With GGA-PBEsol, we obtain for anatase TiO2 with 1 Te for Ti in 8 formula units (stress-free, space group Cm, the ideal anatase cell's axes a ≤ b) (remark: the same calculation in r2SCAN+rVV10 missed its lab check; functionals disagree on whether it's polar; the cell is polar, so this may be a frozen ferroelectric's response; the gap is narrow, which makes responses unsure) a proportion of the ionic dielectric response along a arising from the soft phonon of 0.12, a soft-mode fraction of the ionic dielectric tensor component ε_ion,bb of 0.14 and a ratio of the soft-mode dielectric strength to the ionic permittivity along c of 0.13.